Calculated properties

| formula | symmetry | system | method | theoretical band gap [eV] |
|---|---|---|---|---|
| 1T-Li2NiO2 | - | (0001)-oriented surface, 14.8 Å thin film | HSE12s | 3.54 |
| V2Pd2C | R-3m | - | HSE12s | 0.00 |